DFT results

| Crystal | Space group | Case | Method | Remark | Result | expt. |
|---|---|---|---|---|---|---|
| ZrTiGe2Si2 | F222 | (110) surface, 4.3 Å film | r2SCAN+rVV10 | - | density of states within about 0.2 eV of the Fermi level 0.450 states/eV per atom | - |
| monoclinic Al3GaP2As2 | Pm | - | DFT (PBEsol) | - | shear modulus (Hill average) 43.66 GPa; Young's modulus (Hill average) 110.6 GPa; energy of mixing from Al2PAs and Ga2PAs in the Pmn21 structure -0.626 meV/atom; Poisson's ratio (Hill average) 0.266; Vickers hardness (empirical estimate) 6.592 GPa; longitudinal speed of sound in a polycrystal 6.265 km/s | - |
| tetragonal TaNbC2 | P4/mmm | point defect V_Ta^0, 32 atoms per supercell | r2SCAN meta-GGA | - | mean outward shift of the defect site's first shell of neighbours 0.028 Å; largest shift of a host atom 0.075 Å | - |
| tetragonal Si5C3Ge2 | I-4m2 | point defect In_Si (site 3 of 3), x_In = 20% | DFT-LDA | - | density of states within about 0.4 eV of the Fermi level 0.135 states/eV per atom | - |
| hexagonal Ag3As (silver arsenide) | P6_3cm | point defect V_As^0, 24 atoms per supercell | DFT (PBEsol) | - | density of states within about 0.4 eV of the Fermi level 0.260 states/eV per atom | - |
| monoclinic Sc3Al2N5 (100) surface | C2/m | 8.8 Å thick layer | DFT (PBEsol) | - | calculated band gap 0.95 eV | - |
| monoclinic Sb4S4BrI3 | Pm | point defect As_S (site 3 of 4), site fraction 1/8 | HSE06 hybrid DFT | - | calculated widest gap near the Fermi level 1.133 eV; calculated gap between filled and empty levels 0.260 eV; largest spin moment on one atom 0.185 μB | - |
| orthorhombic PdNiGeSi (100) surface | Pmn2_1 | 6.8 Å thick layer | PET-OMat-S (machine-learned potential) | - | surface energy 1.22 J/m2 | - |
| GaS | - | neutral Ga vacancy in a sheet, 36-atom cell | DFT (PBE) | doubtful | work function 5.75 eV | - |
| HfSn4S7Se3 | P1 | Te substituting for Se (site 1 of 3), 1 in 6 | DFT (PBE) | doubtful: it includes the strain energy of another functional's geometry | substitution energy 0.49 eV | - |
| CoSnO3 | R32 | - | rigid-ion Morse (force field) | - | volume 11.4 Å³/atom | - |
| Bi2Te2Se | - | sheet | HSE06@PBE | - | calculated band gap 1.49 eV | - |
| rhombohedral AgGaSbCl (11-20) surface | R3m | 8.7 Å thick layer | HSE06+D3(BJ) | - | electron affinity 3.50 eV | - |
| tetragonal SrCaHfRuO6 | I-4 | - | PBE+rVV10L | - | net magnetic moment 0.20 μB/atom | - |
| ilmenite-type LiNbO3 | R-3 | (0001) surface, 9.4 Å film | DFT-LDA | - | electron affinity 3.09 eV | LiNbO3 (R3c): electron affinity = 1.5 eV |
| rock-salt ZrC | Fm-3m | (001) surface, 14.1 Å film | RPBE | - | calculated band gap 0.00 eV | - |
| SnPtS2Se2 | Pm | sheet, 3 layers | r2SCAN meta-GGA | doubtful | ionization energy 6.22 eV | - |
| trigonal WMo2S4Se2 | P3m1 | point defect As_Se (next to 3 Mo), site fraction 1/8 | DFT (PBEsol) | doubtful: it includes the strain energy of another functional's geometry | substitution energy 1.48 eV | - |
| monoclinic Bi3SbSe3Te3 | Pm | 2D form, 2L | PBE0@PBE | doubtful | ionization energy 5.97 eV | - |
| As4S3Se3 | - | 2D form | PBE+D3(BJ) | doubtful | ionization energy 5.29 eV | - |
| NiAs-type manganese antimonide | - | - | PW91 | - | density of states within about 0.4 eV of the Fermi level 0.681 states/eV per atom; spin polarisation near the Fermi level -16.86 %; largest spin moment on one atom 3.140 μB | ordered moment = 3.3 μB (NiAs type, powder, for Mn, 293 K, magnetic form factor extrapolated to zero scattering vector, neutron diffraction) |
| tetragonal HfTi3 (110) surface | P4/mmm | 4.2 Å thick layer | r2SCAN+SOC | doubtful: it includes the strain energy of another functional's geometry | surface energy 1.52 J/m2 | - |
| rhombohedral Al4P3As (11-20) surface | R3m | 5.9 Å thick layer | DFT (PBEsol) | - | electron affinity 5.23 eV | - |
| orthorhombic Si3C (100) surface | Pmn2_1 | 6.7 Å thick layer | PW91 | doubtful: it includes the strain energy of another functional's geometry | surface energy 1.30 J/m2 | - |
| orthorhombic Ti2NbN3 (010) surface | Immm | 4.3 Å thick layer | DFT (PBE) | - | density of states within about 0.2 eV of the Fermi level 0.596 states/eV per atom | - |
| hexagonal TaMoC2 | P-6m2 | - | PET-MAD-S 1.6 (machine-learned potential) | without LO-TO splitting | highest zone-center phonon frequency 676 cm-1 | - |
| Li2TaNbO6 | R-3 | - | DFT (PBE) | doubtful: the cell's symmetry or starting geometry may have kept it from a lower structure | mean distance to the nearest neighbour 1.998 Å; shortest distance between two atoms 1.995 Å | - |
| orthorhombic Be3ZnO4 | Amm2 | - | DFT-LDA | doubtful: it includes the strain energy of another functional's geometry | formation energy -2.58 eV/atom | - |
| SnSiC2 | P3m1 | P substituting for Si (site 1 of 2), 1 in 8 | HSE06 hybrid DFT | - | calculated widest gap near the Fermi level 1.387 eV; calculated gap between filled and empty levels 0.000 eV | - |
| ScAlN2 | P4/mmm | (110) surface, 12.8 Å film | DFT (PBE) | doubtful: it includes the strain energy of another functional's geometry | surface energy 0.88 J/m2 | - |
| FeNiB2 | Amm2 | (010) surface, 5.7 Å film | DFT (PBEsol) | - | density of states within about 0.2 eV of the Fermi level 0.532 states/eV per atom; spin polarisation near the Fermi level -23.79 %; largest spin moment on one atom 1.907 μB | - |
| tetragonal AlInSb2 | P4/mmm | - | RPBE | doubtful: it includes the strain energy of another functional's geometry | energy of mixing from InSb and AlSb in the Fm-3m structure 41.35 meV/atom | - |